Calculated properties

[r2SCAN+D3(BJ)] ordered Cu3Al0.5Ga0.5 (Pmm2, No. 25) (remark: doubtful: it includes the strain energy of another functional's geometry): E_f = -0.16 eV per atom
[GGA-PBE] CoAg (Pmmn): magnetic moment = 0.86 μ_B/atom
[GGA-PBE] LiBaBi (P-62m), +2% uniaxial strain along [0001]: mean transverse strain ε_trans = -0.638 %
[GGA-PBE] NbMo3Se4Te4 (P3m1, No. 156) (remark: doubtful): density of states within about 0.4 eV of the Fermi energy = 0.288 states/eV per atom